Computed values

Compound; Space group; System; Method; Remark; Result
monoclinic ordered Sn₀.₄Ge₀.₂Si₀.₄; C2/m; Sb substitutional on Ge, 1/6 substitution; DFT-PBEsol; -; ΔE_sub 0.73 eV
Cr-Ru compound Cr₈Ru₅; -; (101̄1)-oriented slab, roughly 8 Å in thickness, outermost Cr sites occupied by Fe; DFT-r2SCAN; doubtful; magnetic moment 0.12 μB per atom
tetragonal calcium iron iridium germanide (Ca₂FeIr₄Ge₃); P4̄m2; neutral native Ge interstitial, 30-atom supercell, elemental reference states; DFT-r2SCAN; "not the ground state; doubtful"; E_f 1.96 eV
hexagonal Ti-Zn compound TiZn₃; P6₃/mmc; (0001) surface plane, film thickness 10.7 Å; MS0; -; electron work function 3.99 eV